DFT results

| Compound | Symmetry | Case | Functional | Remark | Result |
|---|---|---|---|---|---|
| monoclinic HfO$_{2}$ | P2$_{1}$/c | complex formed by substitutional N on the O site and substitutional Si on the Hf site, charge +3, on the O site with 3 Hf at 2.04 to 2.14 Å, atom: Hf with 6 O at 2.02 to 2.20 Å and 1 N at 2.55 Å, 2.2 Å from the defect | r²SCAN | - | QTAIM atomic charge of Hf in the ground state 2.62 e; change in Hf Bader charge relative to the perfect crystal -0.03 e |
| aqueous cleavage of the Si-N bond of Si(NH2)2(OH)-NHSiH3 (a cluster model of silicon nitride) by water (helped by acetic acid) | - | 3 further explicit waters, etchant at 1 mol/L, associative path | PBE0-D3(BJ)/SMD//B3LYP-D4 | this method missed its lab check; probably overstates the barrier, as another protonated group would leave first; ωB97M-V's Si-N barriers are far below those from measured etch rates | largest free energy barrier at 25 °C measured from the reactants or any preceding minimum 44.4 kJ mol⁻¹; log10 of the Eyring rate constant per bond (s⁻¹) at 25 °C and 1 M etchant 5.0 |
| single Pt-for-W substitution in the uppermost atomic plane of W(110) | - | - | rev-vdW-DF2 | - | vertical offset of Pt above the highest atoms of the clean substrate 0.00 Å; Pt offset from the lattice site 0.00 Å; distance between Pt and the closest W atom 2.73 Å; q$_{Bader}$(Pt) -1.10 e; maximal displacement magnitude among host atoms 0.06 Å |
| low-density amorphous InGaZnO$_{4}$ (5.53 g/cm³) | - | O atom (bonded to 2 In and 1 Zn; 3.08 Å from the defect) at an O vacancy holding one H (charge -1; as H on metal; the missing O was bonded to 2 In and 1 Ga; nearest metals In at 1.4 Å, In at 2.1 Å, Ga at 2.7 Å, Ga at 3.2 Å and Zn at 3.2 Å) | LAK on r2SCAN geometries | such values missed their lab check; a learned potential made the glass; it may ionize in a larger cell; metals trap two of the electrons, and in HSE06 such forms are almost never as stable as charge +1 | electric quadrupole coupling constant C_Q of the O-17 nucleus 4.55 MHz |
| hydrogen-covered Si(001)-(2×1) surface, apart from the reaction site, with one germanium atom in the nearest equivalent top-layer site that has no bond to the reaction site | - | reaction Si2H6(g) → SiH3* + SiH3* (dissociative adsorption) at the two atoms of one dimer (bare Si and bare Si), 2.36 nm² cell | transition-state theory on r2SCAN+rVV10 | this method missed its lab check on barriers | log10(rate/s⁻¹) per free site from the gas at 1 Torr, 400 °C 1.1; log10(rate/s⁻¹) per free site from the gas at 1 Torr, 600 °C 1.3; log10(rate/s⁻¹) per free site from the gas at 1 Torr, 800 °C 1.4; log10(rate/s⁻¹) per free site from the gas at 1 Torr, 1000 °C 1.6; log10 of the rate constant in s⁻¹ from the adsorbed state at 400 °C 8.8; log10 of the rate constant in s⁻¹ from the adsorbed state at 600 °C 9.5 |
| bare a-Al$_{2}$O$_{3}$ surface | - | surface Al atom (bonded to 3 O; 0.5 Å below the surface's top heavy atom) | HSE06 ΔSCF on r2SCAN+rVV10 geometries | one small patch, and a learned potential made the glass | aluminum 2p3/2 core-electron binding energy shift (ΔCEBE) from the same level in the substrate 0.02 eV |
| adsorbed CH$_{3}$I on Co/Si-terminated CoSi(100) | - | - | RPBE//rev-vdW-DF2 | the same calculation in rev-vdW-DF2 missed its lab check on binding energies | Gibbs free energy change on adsorption (harmonic) at 200 °C and 10 Pa 0.77 eV; Gibbs free energy change on adsorption (harmonic) at 300 °C and 10 Pa 0.99 eV; Gibbs free energy change on adsorption (harmonic) at 400 °C and 10 Pa 1.21 eV |
| c-BN | - | B self-interstitial, charge +2, spin 1/2, about C3v symmetry, nucleus: N with 4 B at 1.50 to 1.59 Å, 2.49 Å from the atom with the most spin, mean of 3 alike | HSE06 | this charge is never the stable one | local p-channel spin population (PAW-sphere projection) 0.012 electrons |
| amorphous In-Zn oxide (In:Zn = 1:3) | - | Zn atom (bonded to 4 O; 3.46 Å from the defect) at interstitial H (charge -1; as a hydroxyl; nearest metals Zn at 2.4 Å, Zn at 2.4 Å, In at 2.5 Å, In at 2.6 Å and Zn at 3.4 Å) | r²SCAN | such values missed their lab check; a learned potential made the glass; it may ionize in a larger cell; metals trap two of the electrons, and in HSE06 such forms are almost never as stable as charge +1 | C_Q (e²qQ/h) of ⁶⁷Zn 26.9 MHz; quadrupolar asymmetry parameter η$_{Q}$ 0.47 |
| NiSi | Pnma | substitutional Mn on the Ni site | RPBE | - | local magnetic moment of the Mn defect atom, positive when parallel to the cell's total moment 1.10 μ_B |
| LaCl$_{3}$(10$\bar{1}$0) | - | reaction La(CO)2* + 3 Cl* → La vacancy + LaCl3(CO)2(g) at a top La atom (originally bonded to 8 Cl), 1.96 nm² cell | r2SCAN+rVV10 | not checked against measurements; a state may be metastable | energy cost of releasing the etch product from the surface into the gas phase 4.60 eV |
| NiF2(110) | - | reaction Ni(hfac)* + F* → Ni vacancy + NiF(hfac)(g) at a top Ni atom (originally bonded to 5 F), 1.20 nm² cell | ωB97M-V//r2SCAN+rVV10 | not checked against measurements | energy cost of releasing the etch product from the surface into the gas phase 5.76 eV |
| a C dangling bond (backed by three Si) near the interface of SiO2 on the polar faces of 4H-SiC | - | 0.9 Å into the 4H-SiC from interface 2, the C face, (000-1), of 4H-SiC against SiO2 | r²SCAN | one site in one model; shallow levels aren't counted | q(E$_{F}$ = E$_{VBM}$), 4H-SiC 0.00 e; q(E$_{F}$ = E$_{C}$), 4H-SiC -1 e |
| OSG (SiCOH) with one methyl group per Si atom (modeled as Si$_{22}$C$_{22}$O$_{33}$H$_{66}$) | - | one HCl molecule, at one cell's bottleneck, centred 1.46 Å from the nearest atom of the undisturbed glass, closest contact H to H 2.29 Å | r2SCAN+rVV10 | the glass is a bond-switching model; the top is approximate, as no saddle converged | site-to-site jump distance across the barrier 3.8 Å; maximum net host-atom displacement Δr$_{max}$ for the jump 0.9 Å; diffusion barrier of that individual hop from its less stable site, with coarser settings 0.21 eV; E$_{TS}$ − E(deeper site) for that single hop at coarser settings 0.31 eV |
| surface reaction TaNCl$_{2}$(ads) + H(ads) → TaNCl(ads) + HCl(ads) on N-terminated ε-TaN(10$\bar{1}$1) | - | - | optB88-vdW//rev-vdW-DF2 | the same calculation in rev-vdW-DF2 missed its lab check; only an estimate, as no saddle converged; a reactant or product has no intact minimum | activation energy E$_{a}$ (reference: reactants adsorbed separately) 4.14 eV |
| reaction between adsorbed cyclo[C(C(C)(CH))CCC(CH$_{3}$)(O)CHCH] and adsorbed O that yields adsorbed cyclo[C(C(C)$_{2}$)CCC(CH$_{3}$)(O)CHCH] and OH on Ru(10$\bar{1}$1) | - | - | rev-vdW-DF2 | - | C-H bond length in the transition state (breaking bond) 1.52 Å; forming H-O bond distance at the TS 1.19 Å; absolute value of the transition-state imaginary frequency, frozen slab 1522 cm^-1; total net Bader charge of the adsorbed species in the TS geometry -2.69 e; ΔZPE‡ (forward) -0.15 eV |